Calculated properties

Task: estimate the PET-OMat-S (machine-learned potential) result for the Ag5 Au1 Y6 (001) surface in P2/m (slab thickness = 7.6 Å).
Answer: surface energy 0.88 J/m²